First-principles data

r2SCAN+D3(BJ) predicts that CF4 [C2/c] (at 8 GPa) has a lowest ω_opt(Γ) (< 0 if imaginary) of 96.13 cm⁻¹. DFT (PBEsol) predicts that Mn2Co3Au3 [Pmmm] has a density of states within about 0.2 eV of the Fermi energy of 0.954 states/eV per atom, a spin polarisation of the electronic states near the Fermi level of -50.39 %, a modulus of rigidity (Hill average) of 75.61 GPa, a VRH-averaged elastic modulus E of 198.4 GPa, a highest spin moment of any atom of 3.440 μB and a Poisson's ratio (Hill) of 0.312. MACE-MPA-0 (machine-learned potential) gives KScIn2Br6 [R3] (ordered R3 structure with 100% unlike-atom pairs) a volume of 39 Å³/atom. hybrid DFT (HSE06) gives GeNi6Ga [P4/mmm] a net magnetization of 0.4 Bohr magnetons per atom.